{"formula": "rutile TiO2", "sg": "P42/mnm", "case": "Mo on Ti's site, charge -1, spin 3/2, about D2h symmetry, nucleus: Ti with 6 O at 1.92 to 2.00 Å, 3.56 Å from the atom with the most spin, mean of 4 alike", "xc": "r2SCAN on HSE06 geometries", "remark": "not checked against measurements", "⁴⁷Ti quadrupolar coupling constant [MHz]": -11.0}